crystal, symmetry, case, measured, method, remark, vacuum work function [eV]
L12 PtNi3, -, "(111)-oriented surface, 6.2 Å slab", -, DFT (r2SCAN), -, 4.86
Ba1 Ca1 Zn1, "C2/m, monoclinic", "(010)-oriented surface, 4.4 Å slab", -, DFT (r2SCAN), -, 2.43
N3 Y2 Zr2, "C2/m, monoclinic", "(001)-oriented surface, 5.5 Å slab", -, DFT (r2SCAN), -, 3.51
Cu1 Ru3 Ta2 Ti2, "R3m, rhombohedral", "(11-20)-oriented surface, 8.7 Å slab", -, r2SCAN+D3(BJ)-ATM, -, 4.50
Cu1 Ge2 Mg2 Ni1, -, "(010) thin film, t_film ≈ 12 Å, surface ∥ parent {001}_tet, In replacing the outermost Mg", -, DFT (PBEsol), -, 4.35
Co1 Ga1 Hf1 Ni1, "F-43m, cubic", "(110)-oriented surface, 8.5 Å slab", -, DFT (PBEsol), -, 4.22
WVS4, Cm, "sheet, 2 layers", -, mBEEF, -, 6.24
ordered Ba0.75Sr0.25, "Cmcm, orthorhombic", "(001)-oriented surface, 13.7 Å slab", -, HSE12s, -, 2.42
Cu8 Ti1, "I4/mmm, tetragonal", "(110)-oriented surface, 10.9 Å slab", -, HSEsol, -, 4.39
Nb, "Cccm, orthorhombic", "(001)-oriented surface, 7.2 Å slab", "Nb (bcc, Im-3m): work function 4.02 eV (single crystal, (001) face)", hybrid DFT (HSE06), -, 4.81
Hf1 N1 Sc1, "P3m1, trigonal", "(11-20)-oriented surface, 4.8 Å slab", -, HISS, -, 3.12
Ag8 Sc1 Zn2, "C2/m, monoclinic", "(110)-oriented surface, 4.0 Å slab", -, optPBE-vdW, -, 4.51
As2 Pd1 Y2, "P6_3mc, hexagonal", "(10-10)-oriented surface, 14.7 Å slab", -, v2-sregTM, -, 3.66
Cu5 Rh1, -, "(010) thin film, roughly 7 Å in thickness, outermost Cu sites occupied by Pt", -, HSE12s, -, 5.55
Ti1 Zn3 Zr2, "P4/mmm, tetragonal", "(101)-oriented surface, 9.2 Å slab", -, DFT (r2SCAN), -, 3.82
Ag2 Cr1 O2, "P-3m1, trigonal", "(10-10)-oriented surface, 10.1 Å slab", -, hybrid DFT (HSE06), -, 4.79
CoCuAl3, R3m, "(11-20) surface, 8.2 Å film", -, hybrid DFT (HSE06), doubtful, 3.94
Ge6 Ir4 La1, "I-42m, tetragonal", "(001)-oriented surface, 8.9 Å slab", -, DFT (LDA), -, 4.84
Fe7Co, P-6m2, "(11-20) surface, 3.6 Å film", -, hybrid DFT (HSE06), "doubtful: the cells may differ in a second way, such as a distortion that only some of them made, so their differences needn't come from the stated change", 3.66
Ag1 Rh1 Ti4, -, "(110) thin film, roughly 8 Å in thickness, outermost Rh sites occupied by Cu", -, HISS, doubtful, 3.65
Nb1 Ti1, "P4/mmm, tetragonal", "(110)-oriented surface, 9.7 Å slab", -, vdW-DF-cx, -, 4.75
C1 N1 Ta2, "P-6m2, hexagonal", "(11-20)-oriented surface, 4.5 Å slab", -, DFT (PBEsol), -, 4.21
Au1 Ga1 Hf4 N2, "P-6m2, hexagonal", "(11-20)-oriented surface, 8.0 Å slab", -, r2SCAN+SOC, -, 3.42
C4 Mo1 Ta4, "I4/m, tetragonal", "(100)-oriented surface, 6.9 Å slab", -, DFT (PBEsol), -, 3.78
N1 O2 Zr6, "Pnnm, orthorhombic", "(001)-oriented surface, 4.9 Å slab", -, DFT (r2SCAN), -, 3.09
C1 Y3, -, "(11-20) thin film, with a thickness of about 7 Å", -, HISS+SOC, -, 2.77
Pd2 Ta1, "Immm, orthorhombic", "(100)-oriented surface, 7.1 Å slab", -, r2SCAN+SOC, -, 4.46
Ag2 Au6 Ge1, "Cmmm, orthorhombic", "(010)-oriented surface, 14.1 Å slab", -, hybrid DFT (HSE06), -, 4.86
Co8 N1, "Fm-3m, cubic", "(111)-oriented surface, 4.1 Å slab", -, HISS, doubtful: this k-mesh is coarse for a metal, 4.57
La2RhAl4Ge2, I4/mmm, "(100) surface, 8.5 Å film", -, DFT (r2SCAN), -, 3.55
Ge2 Ir1 Mo2 Ni1, "P-4m2, tetragonal", "(001)-oriented surface, 6.3 Å slab", -, hybrid DFT (HSE06), -, 4.25
Al2 Cu1 Ru3, "P-3m1, trigonal", "(10-10)-oriented surface, 7.3 Å slab", -, DFT (r2SCAN), -, 4.75